First-principles data

SnGeSe4, 2D slab by PET-OMAD-S (machine-learned potential) (remark: without LO-TO splitting) → ω_max(Γ) 271 cm⁻¹
HfTiSi4 in F222, orthorhombic, under 7.5 GPa pressure by DFT (PBE) → DOS near E_F (about ±0.2 eV) 0.338 states/eV per atom